| Formula | Space group | System | Method | Result |
|---|---|---|---|---|
| ScGaN$_{2}$ | R$\bar{3}$m, No. 166 | +1% biaxial strain parallel to (0001), zero out-of-plane strain | DFT-LDA | energy relative to the unstrained cell 3.677 meV/atom; mean in-plane stress, positive in tension 5.693 GPa |
| Cd3F2Br4 | I4/mmm | +0.8% biaxial strain in the (001) plane | DFT (PBEsol) | energy relative to the unstrained cell 0.762 meV/atom; mean in-plane stress, positive in tension 0.502 GPa |
| Cd$_{2}$PI | P3m1, No. 156 | [11$\bar{2}$0] axis strained uniaxially by +2% | MACE-MPA-0 (machine-learned potential) | energy relative to the unstrained cell 1.174 meV/atom; uniaxial stress, positive in tension 0.611 GPa |
| Fe$_{6}$CoPt | P4/mmm, No. 123 | +1.6% biaxial strain parallel to (100), zero out-of-plane strain | EAM (force field) | energy relative to the unstrained cell 8.437 meV/atom; mean in-plane stress, positive in tension 7.020 GPa |